Simulation summary

* tetragonal CuAl2Se4 (#121), (101) face, film 4.8 angstroms in thickness: DFT (PBEsol) density of states within about 0.2 eV of the Fermi level 0.939 states/eV per atom
* USi (Pnma), (010) surface, 5.2 Å film: r2SCAN meta-GGA density of states within about 0.2 eV of the Fermi level 1.101 states/eV per atom, spin polarisation near the Fermi level 45.80 %, largest spin moment on one atom 2.229 μB
* monoclinic CoNi4Al5 (#12), (110) face, film 7.6 angstroms in thickness: HSEsol density of states within about 0.2 eV of the Fermi level 0.285 states/eV per atom
* monoclinic TaSnS4 (#11), sheet, 1 monolayer: rev-vdW-DF2 (remark: doubtful) density of states within about 0.2 eV of the Fermi level 0.230 states/eV per atom
* CaAgGe2 (P21/m), (010) surface, 6.4 Å film: r2SCAN+SOC density of states within about 0.2 eV of the Fermi level 0.290 states/eV per atom
* ScTi2Sb (Cmcm), (001) surface, 8.0 Å film: r2SCAN meta-GGA density of states within about 0.2 eV of the Fermi level 1.248 states/eV per atom
* MgYSc (P4/nmm): DFT (PBEsol) density of states within about 0.2 eV of the Fermi level 1.148 states/eV per atom
* rhombohedral LaPdAuIn (#160), (11-20) face, film 7.1 angstroms in thickness: HSE06 hybrid DFT density of states within about 0.2 eV of the Fermi level 0.401 states/eV per atom
* tetragonal PdAu4Ag3 (#139), (100) face, film 10.1 angstroms in thickness: r2SCAN meta-GGA density of states within about 0.2 eV of the Fermi level 0.244 states/eV per atom
* NbRu2Fe (P4/mmm), (110) surface, 6.6 Å film: mBEEF density of states within about 0.2 eV of the Fermi level 0.904 states/eV per atom, spin polarisation near the Fermi level 4.70 %, largest spin moment on one atom 3.244 μB
* trigonal Co3Si2 (#164): DFT-LDA density of states within about 0.2 eV of the Fermi level 0.391 states/eV per atom
* HfPdCu, (110) film, approximately 7 Å thick, with Co on the outermost Cu sites: HSE06 hybrid DFT density of states within about 0.2 eV of the Fermi level 0.403 states/eV per atom, spin polarisation near the Fermi level -17.99 %, largest spin moment on one atom 1.780 μB
* tetragonal YScAs (#129), (101) face, film 3.6 angstroms in thickness: DFT (PBEsol) density of states within about 0.2 eV of the Fermi level 1.519 states/eV per atom
* Sc5BiSe4 (Immm), (100) surface, 7.8 Å film: DFT (PBEsol) density of states within about 0.2 eV of the Fermi level 0.648 states/eV per atom
* tetragonal UMn4P2 (#136), (100) face, film 10.4 angstroms in thickness: v2-sregTM (remark: doubtful) density of states within about 0.2 eV of the Fermi level 1.464 states/eV per atom
* monoclinic MnPSe4 (#12), sheet, 1 monolayer: rVV10 density of states within about 0.2 eV of the Fermi level 0.251 states/eV per atom, spin polarisation near the Fermi level 2.56 %, largest spin moment on one atom 2.580 μB